Simulation summary

Task: estimate the DFT-r2SCAN result for MgCoO$_{2}$ (R$\bar{3}$m).
Answer: density 5.115 g/cm³, mean distance to the nearest neighbour 2.097 Å, lattice constant a 2.984 Å, lattice constant c 14.55 Å and mean distance from the Co site to its 6 nearest neighbours 2.128 Å

Q: What does DFT-PBEsol give for Sn$_{3}$Zn$_{2}$O$_{5}$ (R$\bar{3}$m)?
A: The density is 7.171 g/cm³, the mean distance to the nearest neighbour is 2.303 Å, the lattice constant a is 3.248 Å, the lattice constant c is 43.12 Å and the mean distance from the Sn site to its 6 nearest neighbours is 2.500 Å.